Formula	Symmetry	System	Method	Remark	Result
SnSi2As4	P-42m	aluminum atom occupying a tin lattice site, 1 in 4	SCAN	doubtful: it includes the strain energy of another functional's geometry	ΔE_sub -0.49 eV
ordered In0.5Ga0.5P0.875As0.125	P1	-	GGA-PBEsol	-	theoretical widest DOS gap near the Fermi level EF 0.573 eV; theoretical E_gap (HOMO-LUMO) 0.573 eV
Ca2Pd3AuAs4	P-4m2	neutral As vacancy (site 3 of 3), 40-atom cell	r²SCAN	-	average outward breathing displacement of the defect's nearest neighbours -0.444 Å; maximum atomic displacement in the host lattice 1.038 Å
LiRb2AsO4	Cmc21	fluorine atom occupying an oxygen lattice site (site 3 of 3), 1 in 24	r2SCAN+rVV10	-	net magnetic moment of the simulation cell (spin only) 1 μB; max. atomic spin moment ms 0.203 μB
Co8Hf	I4/mmm	iridium atom occupying a cobalt lattice site (next to 10 Co and 2 Hf), 1 in 24	BEEF-vdW	doubtful: it includes the strain energy of another functional's geometry	ΔE_sub -0.27 eV
ordered Mg0.2Cd0.8Se0.4Te0.6	Cm	neutral cadmium monovacancy (next to 4 Te), 30-atom cell	TASK	doubtful: the moment doesn't fit the electron count, so bands are partly filled on this k-mesh	theoretical widest DOS gap near the Fermi level EF 1.439 eV; theoretical E_gap (HOMO-LUMO) 0.000 eV
Ba2BiTaO6	C2/m	Ga substituting for Bi, 1 in 4	HSE	doubtful: the cells may differ in a second way, such as a distortion that only some of them made, so their differences needn't come from the stated change	mean dopant–neighbour distance over the 6 closest atoms 2.169 Å; relative change in volume per atom -1.310 %
Bi6Y5La	C2/m	-	HSE	-	density of states N(E) averaged over approximately EF ± 0.4 eV 0.105 states/eV per atom
ordered Mg0.25Cd0.25Zn0.5O	Cmmm	neutral antisite magnesium on the zinc sublattice, 32-atom cell	r²SCAN	-	theoretical widest DOS gap near the Fermi level EF 1.818 eV; theoretical E_gap (HOMO-LUMO) 1.818 eV
barium magnesium tetrafluoride (BaMgF4)	Cmc21	(010) face, 7.3 Å film	HSE	-	surface energy γ 0.30 J/m^2
C49 TiSi2	Cmcm	neutral Si vacancy (8-fold site), 30-atom cell	revTPSS	-	density of states N(E) averaged over approximately EF ± 0.4 eV 0.329 states/eV per atom
Ni2Ir	I4/mmm	(001) face, 10.3 Å film	r²SCAN	-	density of states N(E) averaged over approximately EF ± 0.2 eV 1.579 states/eV per atom
ZnLiCl3	C2/m	neutral zinc monovacancy, 30-atom cell	r2SCAN+D3(BJ)	-	average outward breathing displacement of the defect's nearest neighbours -0.303 Å; maximum atomic displacement in the host lattice 1.448 Å
GaHf3N2	P63/mmc	sulfur atom occupying a nitrogen lattice site, 1 in 16	HLE17	-	density of states N(E) averaged over approximately EF ± 0.4 eV 0.364 states/eV per atom
Sn2SrSe3	P-3m1	(10-10) face, 11.1 Å film	GW (G0W0@r2SCAN)	-	theoretical Eg^dir 1.393 eV
Ta4MoW3N4	I4mm	-	WC	doubtful: it includes the strain energy of another functional's geometry	TaMoN–TaWN mixing energy (P4/nmm endmembers as reference) -0.884 meV/atom